First-principles data

At the PBEsol level, BiSb (Pm-3m) shows a ⟨vF⟩ of 13.14 10⁵ m/s.
At the PBEsol level, NiCu2Ag (P4/mmm) (on the lattice of NiCu2Zn) (remark: doubtful) shows a ⟨vF⟩ of 5.207 10⁵ m/s.
According to PBE+D3(BJ), 1T-PtTe2 (remark: doubtful) has a ⟨vF⟩ of 5.401 10⁵ m/s.
According to PBEsol, MoAg (Pm-3m) (remark: doubtful) has a ⟨vF⟩ of 3.914 10⁵ m/s.